First-principles data

When the reaction [C2H5O]* + MoO2Cl2 → Cl* + [C2H5O]MoO2Cl at a full inhibitor layer of ethanol (bound by EtOH → C2H5O* + H*; 5.1 per nm²) on bare C54-TiSi2(001) (1.57 nm² cell, gas at 10 Pa) is calculated with transition-state theory on rev-vdW-DF2//r²SCAN+rVV10 (remark: not checked against measurements; from a constrained structure, not a true saddle; other bonds change too; the slab has a lower form; the top may be a constrained point on the way into the layer; with estimated vibrations), the log₁₀ of the net reaction rate per surface site (s⁻¹) at 250 °C, side reactions ignored is -2.7, the log₁₀ of the net reaction rate per surface site (s⁻¹) at 400 °C, side reactions ignored is -2.3 and the log₁₀ of the net reaction rate per surface site (s⁻¹) at 550 °C, side reactions ignored is -2.0.